DFT results

optB86b-vdW gives a vdW heterojunction of 1L SnS2 on 1L GaS with antiparallel AbbA-BaC stacking order (stacking listed bottom to top, anions in uppercase, layers strained to a common in-plane lattice constant) (remark: not checked against measurements) a potential step ΔV (upper minus lower vacuum) of -53.2 mV, a rigid-layer shear mode frequency of 16.8 1/cm and an interlayer breathing mode of rigid layers of 31.9 1/cm.